Computed values

Q: What does GGA-PBEsol give for Sc4Ni3PtCu4Sn4 [P-43m]?
A: The formation enthalpy is -0.55 eV/atom.

Q: What does r²SCAN give for Mo2Rh2Pt5 [C2/m]?
A: The cell length a is 8.738 angstrom, the cell length b is 3.910 angstrom, the unit-cell parameter c is 8.246 angstrom, the theoretical density is 17.06 g/cm^3, the mean nearest-neighbour (NN) spacing is 2.713 angstrom and the cell angle beta (conventional cell) is 108.4 °.